DFT results

diffusion of Ru along the fcc Rh Σ5 (310)[001] symmetric tilt GB by RPBE (remark: the same calculation in r2SCAN missed its lab check; not relaxed in its magnetic state) -> segregation energy from its most stable site in bulk Rh (negative if bound) -0.08 eV